DFT results

crystal, symmetry, theory, remark, result
Rb2LaNpS4, "P2/m, No. 10", r2SCAN+rVV10, -, electron mass 7° off the [101] direction 0.62 m₀; electron effective mass along [010] 0.64 m₀; electron mass 2° off the [10−1] direction 1.1 m₀
Ta6AlSb, Pm-3, DFT (r2SCAN), -, volume 17.9 Å3/atom
MnRh2Al3, "P4/mmm, No. 123", DFT (r2SCAN), -, Mn 3d contribution to N(EF) in states per eV per Mn atom 0.53; Rh 4d contribution to N(EF) in states per eV per Rh atom 0.18; Al 3p contribution to N(EF) in states per eV per Al atom 0.13
Tutton salt Tl2Ni(SeO4)2·6H2O, -, r2SCAN+U, -, volume 11.3 Å3/atom
CaYPd2Si4, "Amm2, No. 38", DFT (r2SCAN), -, reflectivity at 450 nm 40 %; reflectivity at 550 nm 45 %; reflectivity at 633 nm 45 %; reflectivity at 650 nm 44 %
FeCo14Ir, "Amm2, No. 38", DFT (r2SCAN), -, DOS at EF 0.66 per eV per atom
Sr2Pd2As, C2/m, r2SCAN+rVV10, -, bulk resistivity times mean free path along the axis where the product is largest 151 ×10⁻¹⁶ Ω m²
C4H13Na5O16P2, "C2/c, No. 15", r2SCAN+rVV10, -, H 1s orbital occupancy per atom 0.5; occupied H 1s band centre relative to the VBM -5.75 eV; C 2p orbital occupancy per atom 2.2; occupied C 2p band centre relative to the VBM -5.06 eV; P 3p orbital occupancy per atom 1.1; occupied P 3p band centre relative to the VBM -4.58 eV
ScMnNi4, "F-43m, No. 216", DFT (r2SCAN), -, slope of ln(magnetic moment) vs. ln(volume) 0.50; bulk modulus under hydrostatic loading 163 GPa
Tl3La2CeSe6, C2/m, r2SCAN+rVV10, -, E_hull 0.0 meV per atom; crystal binding energy relative to isolated atoms 4.63 eV/atom; ρ 6.62 g/cm^3; ΔEf with SOC -1.584 eV/atom
MgVRh2, P4/mmm, DFT (r2SCAN), "With all its spins parallel, the crystal lies 6.9 meV per spin above this order in r2SCAN, which is far more than in the model. So its spins don't follow the model, and none of these values can be relied on", Curie-Weiss temperature θCW 432 K
Li2Mg5H12, "C2/m, No. 12", DFT (r2SCAN), -, ΔE(VB1–VB2) 0.37 eV
CaCo2SiP, "I4mm, No. 107", DFT (r2SCAN), -, Ca 3d contribution to N(EF) in states per eV per Ca atom 0.26; Co 3d contribution to N(EF) in states per eV per Co atom 0.68; Si 3p contribution to N(EF) in states per eV per Si atom 0.22; P 3p contribution to N(EF) in states per eV per P atom 0.25
RbCoSeCl6, "P1, No. 1", hybrid DFT (HSE06), -, maximum magnitude of the atomic-sphere moment μ(Co) 2.59 μ_B; maximum magnitude of the atomic-sphere moment μ(Se) 0.33 μ_B; maximum magnitude of the atomic-sphere moment μ(Cl) 0.12 μ_B
Tm3Ir3Ga8, "Immm, No. 71", DFT (r2SCAN), -, mean net atomic charge of Tm from Bader analysis 1.64 e; mean net atomic charge of Ir from Bader analysis -1.30 e; mean net atomic charge of Ga from Bader analysis -0.13 e
PdAu6Al2, "C2/m, No. 12", DFT (r2SCAN), -, volume-normalized absorption cross section of a small nanosphere in water (400–700 nm) 22 μm²/μm³; volume-normalized absorption cross section of a small nanosphere in water (700–1350 nm) 3.2 μm²/μm³
Mg3Ga13, "Amm2, No. 38", DFT (r2SCAN), -, Re(ε) at 633 nm -52; imaginary relative permittivity (2nk) at 633 nm 23
RbNaNi2Cl8, "R-3, No. 148", hybrid DFT (HSE06), -, maximum magnitude of the atomic-sphere moment μ(Ni) 1.90 μ_B; maximum magnitude of the atomic-sphere moment μ(Cl) 0.19 μ_B
LaCu3Ti4O12, "Im-3, No. 204", r2SCAN+U, -, magnetic moment per atom 0.10 μ_B/atom
Ba7Bi(BO3)6, "R-3, No. 148", DFT (r2SCAN), -, Ba 5p orbital occupancy per atom 5.9; occupied Ba 5p band centre relative to the VBM -11.06 eV; Bi 6s orbital occupancy per atom 1.6; occupied Bi 6s band centre relative to the VBM -8.90 eV; Bi 6p orbital occupancy per atom 1.3; occupied Bi 6p band centre relative to the VBM -5.11 eV
La2Mg4NiRh, Amm2, DFT (r2SCAN), -, bulk modulus B0 55 GPa
Ca5Pd4Ag, P4/mmm, DFT (r2SCAN), -, Re(ε) at 633 nm -11; imaginary relative permittivity (2nk) at 633 nm 6.6
YAgZn3, "Cmcm, No. 63", DFT (r2SCAN), -, DOS at EF 0.55 per eV per atom
Ti2Pt2In, "P42/mnm, No. 136", DFT (r2SCAN), -, electronic density of states N(EF) with SO coupling 0.64 per eV per atom
Cu2ScCrO4, "P-3m1, No. 164", r2SCAN+U, -, O 2p orbital occupancy per atom 5.1; occupied O 2p band centre relative to the VBM -4.54 eV
KLaS2, P63/mmc, r2SCAN + SOC, -, SOC-induced valence-band spin splitting 0.00 meV; linear-in-k valence-band spin-splitting parameter 0.00 eV Å; spin splitting ΔCB 0.00 meV; conduction-band spin-splitting constant α 0.00 eV Å
Cu2MgSnS4, "I-42m, No. 121", DFT (r2SCAN), -, Cu 3d orbital occupancy per atom 9.8; occupied Cu 3d band centre relative to the VBM -1.70 eV; Sn 5s orbital occupancy per atom 1.2; occupied Sn 5s band centre relative to the VBM -9.19 eV; Sn 5p orbital occupancy per atom 2.0; S 3p orbital occupancy per atom 4.9
Ni6GaAl5, "Cmmm, No. 65", DFT (r2SCAN), -, bulk modulus B0 177 GPa
Hf2ZnP, "P21/m, No. 11", DFT (r2SCAN), -, Hf 5d contribution to N(EF) in states per eV per Hf atom 0.76; Zn 3d contribution to N(EF) in states per eV per Zn atom 0.024; P 3p contribution to N(EF) in states per eV per P atom 0.059
SrLa2Pd9, "R-3m, No. 166", DFT (r2SCAN), -, La 5d orbital occupancy per atom 2.0; centre of gravity of the occupied La 5d states with respect to the Fermi energy -2.85 eV; La 4f orbital occupancy per atom 0.2; centre of gravity of the occupied La 4f states with respect to the Fermi energy -2.30 eV; Pd 4d orbital occupancy per atom 9.4; centre of gravity of the occupied Pd 4d states with respect to the Fermi energy -2.70 eV
Pu2OCl3, C2/m, DFT (r2SCAN), -, volume 24.5 Å3/atom
Zr6Ru5Zn, "Immm, No. 71", DFT (r2SCAN), -, shortest Zr–Ru bond length 2.82 Å; shortest Zr–Zn bond length 2.85 Å